rhodium adatoms on the (111) face of rhodium, 1.01 nm² cell by rev-vdW-DF2 (remark: lies above a mixture of thinner and denser layers in rev-vdW-DF2) → work function at a coverage of 4.0 per nm² 4.83 eV, mean net charge per adsorbate from Bader analysis, coverage 4.0 per nm² -0.01 e, work function at a coverage of 6.0 per nm² 4.78 eV, mean net charge per adsorbate from Bader analysis, coverage 6.0 per nm² -0.02 e, work function at a coverage of 7.9 per nm² 5.02 eV, mean net charge per adsorbate from Bader analysis, coverage 7.9 per nm² -0.03 e
O vacancy binding two H atoms in amorphous In-Ga-Zn-O (In:Ga:Zn = 1:3:2), mean over sites by HSE06 (relaxed in HSE06) + transition-state theory with r²SCAN prefactors (remark: a learned potential made the glass; not checked against measurements) → log10 of the lowest-barrier hop rate per second, two H on metals → H2, charge 0, 100 °C -4.4, log10 of the lowest-barrier hop rate per second, two H on metals → H2, charge 0, 250 °C 0.8, log10 of the lowest-barrier hop rate per second, two H on metals → H2, charge 0, 400 °C 3.7
freestanding corundum-type Al2O3 (α phase, R-3c) nanosheet with (01-12) faces and a thickness of 10 cation layers, indexed on a 4.8 × 4.8 × 13.0 Å cell, bare by r²SCAN on r²SCAN+rVV10 geometries (remark: not checked against measurements) → surface energy per unit area (mean of both faces) 1.95 J/m², energy relative to the bulk α (corundum, R-3c) phase 296.4 meV per cation, size of the vacuum-level shift from one face to the other 0.00 eV
gas-phase dissociative electron attachment e⁻ + GaMe(NMe2) → Ga(NMe2) + CH3⁻ by r²SCAN-D4//ωB97X-D3(BJ) (remark: not checked against measurements) → reaction threshold energy from thermochemistry at 0 K 1.23 eV
amorphous InZnO_x (In/Zn = 1/3), O atom (bonded to 2 In and 2 Zn; 3.79 Å from the defect) at interstitial H (charge +1; as a hydroxyl; nearest metals Zn at 2.2 Å, Zn at 2.3 Å, In at 2.7 Å, In at 2.8 Å and Zn at 2.9 Å) by r2SCAN (remark: such values missed their lab check; a learned potential made the glass) → oxygen-17 quadrupolar coupling C_Q 3.30 MHz, quadrupolar asymmetry parameter ηQ 0.54
H-terminated Si0.5Ge0.5(100)-(2×1) (one H per dimer atom), N atom (in C6H18N3Sn; bonded to 2 C and Sn; one of 3 alike) of reacted Sn(NMe2)4 (split into C6H18N3Sn (on Ge) and C2H6N (on Si)), coverage 0.82 per nm² by HSE06 ΔSCF on r²SCAN+rVV10 geometries (remark: its lab check passed, but had no case like this; one random arrangement of the alloy; other products may be lower) → N 1s core-level binding energy (CLBE, from the surface's pre-adsorption vacuum level, aligned to one measured peak) 402.32 eV
aqueous equilibrium [TaO(OH)4(H2O)]⁻ + C3H4O4 ⇌ [TaO(C3H2O4)(OH)2(H2O)]⁻ + 2 H2O, ligand, in any protonation state: malonate by PBE0-D3(BJ)/SMD//B3LYP-D4 with no outer waters (remark: not checked against measurements, and ωB97M-V/SMD's mean absolute error on binding constants is 8.1 log units) → common logarithm of the reaction equilibrium constant at 25 °C 13.1
the reaction Ir(acac)(CO)2(g) + 12 O3(g) → Ir(s) + 7 CO2(g) + 3/2 H2(g) + 12 O2(g) + 2 H2O(g), acac: acetylacetonate by CCSD(T) with measured sublimation enthalpies → change in enthalpy on reaction, ΔH, at 298 K -44.39 eV